Simulation summary

We ran HSE06 on W2SO5 (space group P4mm) (+0.5% biaxial strain in the (110) plane) (remark: without LO-TO splitting) and found that its highest Γ-point phonon frequency is 1083 1/cm.

We ran HSE06 on PtPd2 (space group No. 164) (+3% biaxial strain in the (0001) plane, other dimensions held) and found that its near-Fermi-level density of states (DOS, window half-width ≈ 0.2 eV) is 1.284 states/eV per atom, its average vF is 3.765 10⁵ m/s, its total energy per atom referenced to zero strain is 34.12 meV atom⁻¹ and its ⟨σ∥⟩ (tension positive) is 11.30 GPa.

When ordered MnCd0.5Hg0.5S1.5Se0.5 (space group No. 6) is calculated with HSE06 (remark: not the ground state; without LO-TO splitting), the highest Γ-point phonon frequency is 289 1/cm.

When europium dicarbide (space group No. 139) (+3% biaxial strain in the (001) plane) is calculated with r2SCAN (remark: doubtful: the average over energy may be far from the value at the Fermi level itself, and can even change the other way), the near-Fermi-level density of states (DOS, window half-width ≈ 0.2 eV) is 1.693 states/eV per atom, the average vF is 0.670 10⁵ m/s and the spin polarization ratio near the Fermi energy is 94.34 %.

We ran B3LYP+SOC on ordered Ge0.625Si0.375 (space group No. 8) and found that its mean atomic volume is 22.6 Å3/atom.

When Ba2RuZnO6 (space group No. 225) (-1% uniaxial strain along [111]) is calculated with HSE06 (remark: not the ground state; doubtful: the cells may be in different spin or electronic states, so their differences needn't come from the stated change), the maximum site-projected spin moment is 1.168 μ_B, the total energy per atom referenced to zero strain is -26.83 meV atom⁻¹ and the uniaxial stress (tension positive) is -2.115 GPa.

We ran HISS on La2AgC (space group No. 166) and found that its computed Eg is 0.00 eV.

We ran PET-MAD-S 1.6 (machine-learned potential) on ordered Mg0.2Cd0.8S0.4Se0.6 (space group No. 160) and found that its ΔHf is -0.94 eV/atom.